When TiW (space group I4/mmm) is calculated with PET-OMAD-S (machine-learned potential), the cell volume per atom is 15.8 Å3/atom.
When Si2TeS3 (space group C2) is calculated with r2SCAN meta-GGA, the cell volume per atom is 25.7 Å3/atom.
When Sc2Zr2FeRuCo2 (space group I4mm) ((001) biaxial strain, ε = +2.4%) is calculated with AM05, the cell volume per atom is 15.9 Å3/atom.
When ScAgZnAl (space group F-43m) is calculated with r2SCAN meta-GGA, the cell volume per atom is 16.9 Å3/atom.
When Ta3NbC2 (space group Pm) is calculated with DFT (PBEsol), the cell volume per atom is 13.7 Å3/atom.
When TiNbVW (space group F-43m) (at 1.5 GPa) is calculated with DFT (PBEsol), the cell volume per atom is 15.4 Å3/atom.
We ran HSE06 hybrid DFT on rhombohedral nickel(III) fluoride (space group R-3c) and found that its cell volume per atom is 11.3 Å3/atom.
We ran rVV10 on Sr2MgCu (space group P4mm) and found that its cell volume per atom is 31.4 Å3/atom.